DFT results

Q: What does r2SCAN meta-GGA give for Nb2ZrTiO8 (I4/mmm) (remark: doubtful: it includes the strain energy of another functional's geometry)?
A: The ΔE_mix vs. P4/mmm NbZrO₄ and P4/mmm NbTiO₄ is -0.970 meV per atom.